DFT (PBEsol) run on WP (space group I41md) finished: resistivity–mean free path product in the basal plane = 10.76 10⁻¹⁶ Ω m², ρλ along the c-axis = 9.210 10⁻¹⁶ Ω m²
DFT (PBEsol) run on B1 ZrN, +1.2% uniaxial strain along [001] finished: resistivity–mean free path product in the basal plane = 6.612 10⁻¹⁶ Ω m², ρλ along the c-axis = 6.712 10⁻¹⁶ Ω m², strain energy = 2.774 meV atom⁻¹, uniaxial stress σ (positive in tension) = 6.104 GPa